Simulation summary

amorphous SiO2 with 4.1 OH per nm², etch step (*O)2SiF2 + HF(g) → (*O)SiF3 + *OH (HF breaking the Si-O back bond; once the site has reacted with 1 HF), at a site where one Si atom starts bonded to F at 1.57, F at 1.57, O at 1.61, O at 1.61 Å, 1.45 nm² cell; r2SCAN+rVV10 (remark: one patch of a glass that a learned potential made; one site of one small amorphous model; the surface is metastable, as it has a lower form); Bader charge on the reacting Si atom in the transition state 3.37 e; Bader charge on the reacting O atom in the transition state -1.58 e; Bader charge on the reacting F atom in the transition state -0.79 e; Bader charge on the reacting H atom in the transition state 0.68 e